First-principles data

[r2SCAN+rVV10] Ag4TeO4S [P213], S-site As (AsS), 1 in 4: substitution energy E_sub = 1.91 eV